First-principles data

ωB97M-V//ωB97X-D3(BJ) predicts that gaseous MoMe (name: methylmolybdenum) (remark: not checked against measurements) has a VIE of 7.18 eV, an adiabatic ionization energy (AIE) of 7.16 eV, a vertical electron affinity of 0.55 eV, an adiabatic electron affinity (EA_a) of 0.58 eV and a vertical electron detachment energy of the anion of 0.56 eV. ωB97M-V//ωB97X-D3(BJ) predicts that gaseous Ti(OiPr)3 (name: triisopropoxotitanium) (remark: not checked against measurements) has a VIE of 6.81 eV, an adiabatic ionization energy (AIE) of 6.45 eV, an adiabatic electron affinity (EA_a) of 0.16 eV and a vertical electron detachment energy of the anion of 0.27 eV. ωB97M-V//ωB97X-D3(BJ) gives gaseous Zr(NH2)(NMe2) (name: amido(dimethylamido)zirconium) (remark: not checked against measurements; a ground state's spin is unsure; spin-contaminated; not a one-electron transition, so may not be a spectrum's first strong band) a VIE of 5.83 eV. PBE0-D3(BJ)//ωB97X-D3(BJ) gives gaseous InF3(OMe2) (name: (dimethyl ether)trifluoroindium) (remark: not checked against measurements) a VIE of 11.71 eV, an AIE (cation is a loosely bound fragment complex) of 10.14 eV, a vertical electron affinity of 0.33 eV, an adiabatic electron affinity (anion is a weakly bound complex of fragments) of 1.66 eV and an anion VDE (anion is a weakly bound complex of fragments) of 3.84 eV. ωB97M-V//ωB97X-D3(BJ) gives gaseous As(NH2)3 (name: triaminoarsine) (remark: not checked against measurements) a VIE of 8.86 eV and an adiabatic ionization energy (AIE) of 8.11 eV. ωB97M-V//ωB97X-D3(BJ) gives gaseous CuH(acac) (name: (acetylacetonato)hydridocopper) (remark: not checked against measurements) a VIE of 8.80 eV and a first adiabatic ionization energy (cation relaxes to a rearranged structure) of 6.30 eV. CCSD(T)//ωB97X-D3(BJ) predicts that gaseous TeCl3 (name: tellurium trichloride) (remark: not checked against measurements) has a VIE of 9.15 eV, an adiabatic ionization energy (AIE) of 7.71 eV, a vertical electron affinity of 3.01 eV and a vertical electron detachment energy of the anion of 3.95 eV. B2GP-PLYP-D3(BJ)//ωB97X-D3(BJ) gives gaseous MoO(NMe2) (name: (dimethylamido)oxomolybdenum) (remark: not checked against measurements) a VIE of 7.14 eV and an adiabatic ionization energy (AIE) of 7.06 eV. r²SCAN-D4//ωB97X-D3(BJ) predicts that gaseous RhHCl2 (name: dichlorohydridorhodium) (remark: not checked against measurements; a ground state's spin is unsure) has a VIE of 9.59 eV, a first adiabatic ionization energy (cation relaxes to a rearranged structure) of 9.17 eV, a vertical electron affinity of 3.07 eV and an adiabatic electron affinity (EA_a) of 3.19 eV. ωB97M-V//ωB97X-D3(BJ) gives gaseous LuMe (name: methyllutetium) (remark: not checked against measurements) a VIE of 6.60 eV and an adiabatic ionization energy (AIE) of 6.61 eV. CCSD(T)//ωB97X-D3(BJ) predicts that gaseous Se(NHMe)2 (name: bis(methylamido)selenium) (remark: not checked against measurements) has a VIE of 8.58 eV and an adiabatic ionization energy (AIE) of 7.69 eV. B2GP-PLYP-D3(BJ)//ωB97X-D3(BJ) gives gaseous NbO2(OH) (name: hydroxodioxoniobium) (remark: not checked against measurements; spin-contaminated) a VIE of 10.91 eV. CCSD(T)//ωB97X-D3(BJ) predicts that gaseous Ru(PH3) (name: (phosphine)ruthenium) (remark: not checked against measurements; a species has a lower, rearranged form) has a VIE of 6.49 eV, an adiabatic ionization energy (AIE) of 6.30 eV and a vertical electron affinity of 0.65 eV. ωB97M-V//ωB97X-D3(BJ) gives gaseous Rh(C2H4)2 (name: bis(ethylene)rhodium) (remark: not checked against measurements) a VIE of 7.05 eV and a vertical electron detachment energy of the anion of 1.14 eV. CCSD(T)//ωB97X-D3(BJ) gives gaseous AsF5 (name: arsenic pentafluoride) a VIE of 15.74 eV. r²SCAN-D4//ωB97X-D3(BJ) gives gaseous MgF (name: magnesium monofluoride) (remark: not checked against measurements) a VIE of 7.94 eV, an adiabatic ionization energy (AIE) of 7.89 eV, a vertical electron affinity of 1.18 eV, an adiabatic electron affinity (EA_a) of 1.22 eV and a vertical electron detachment energy of the anion of 1.26 eV. ωB97M-V//ωB97X-D3(BJ) predicts that gaseous MoCl3 (name: molybdenum trichloride) (remark: not checked against measurements) has a VIE of 9.31 eV, an adiabatic ionization energy (AIE) of 9.11 eV, a vertical electron affinity of 1.77 eV, an adiabatic electron affinity (EA_a) of 2.52 eV and a vertical electron detachment energy of the anion of 3.15 eV. B2GP-PLYP-D3(BJ)//ωB97X-D3(BJ) predicts that gaseous GeF2Br2 (name: dibromodifluorogermane) has a VIE of 11.48 eV. PBE0-D3(BJ)//ωB97X-D3(BJ) predicts that gaseous Rh(OAc) (name: (acetato)rhodium) (remark: not checked against measurements) has a VIE of 8.36 eV, an adiabatic ionization energy (AIE) of 7.83 eV and a vertical electron affinity of 0.88 eV. B2GP-PLYP-D3(BJ)//ωB97X-D3(BJ) predicts that gaseous WOCl4(SMe2) (name: tetrachloro(dimethyl sulfide)oxotungsten) (remark: not checked against measurements) has a VIE of 9.61 eV, a vertical electron affinity of 2.91 eV, an adiabatic electron affinity (EA_a) of 3.19 eV and a vertical electron detachment energy of the anion of 3.34 eV. ωB97M-V//ωB97X-D3(BJ) gives gaseous Hf(NCO)2 (name: bis(isocyanato)hafnium) (remark: not checked against measurements) a VIE of 7.77 eV, an adiabatic ionization energy (AIE) of 7.20 eV, a vertical electron affinity of 1.03 eV and an adiabatic electron affinity (EA_a) of 1.25 eV. ωB97M-V//ωB97X-D3(BJ) gives gaseous TeH(iPr) (name: hydrido(isopropyl)tellurium) (remark: not checked against measurements) a VIE of 8.13 eV, an adiabatic ionization energy (AIE) of 8.08 eV and an adiabatic electron affinity (anion is a weakly bound complex of fragments) of 0.14 eV. ωB97M-V//ωB97X-D3(BJ) gives gaseous SbCl3(OH2) (name: aquatrichloroantimony) (remark: not checked against measurements) a VIE of 10.28 eV, an adiabatic ionization energy (AIE) of 9.66 eV, a vertical electron affinity of 0.27 eV, an adiabatic electron affinity (anion is a weakly bound complex of fragments) of 1.93 eV and an anion VDE (anion is a weakly bound complex of fragments) of 4.08 eV. PBE0-D3(BJ)//ωB97X-D3(BJ) predicts that gaseous SiCl2BrI (name: bromodichloroiodosilane) has a VIE of 9.86 eV and an adiabatic ionization energy (AIE) of 9.65 eV.